Computed values

crystal; space group; system; theory; remark; substitution energy [eV]
NbAu; Cmme, No. 67; point defect Mo_Nb, site fraction 1/16; HSE06; -; 0.5
SrScSb; P4/nmm, No. 129; point defect Mg_Sc, site fraction 1/8; PBEsol; -; 0.6
In2Ga2S3Te; Pm; Mg substituting for In (6-fold site), 1 in 8; PBEsol+D3(BJ); doubtful: it includes the strain energy of another functional's geometry; -0.6
Ga4Al4TeSe7; P3m1; Hg substituting for Ga (site 2 of 4), 1 in 16; rVV10; -; 1.4